First-principles data

Formula; Space group; System; Functional; Density of states N(E) averaged over approximately EF ± 0.4 eV [states/eV per atom]
TiPt2S2Se4; #164; neutral vacancy on the selenium sublattice (site 2 of 2), 36 atoms/cell; optB88-vdW; 0.406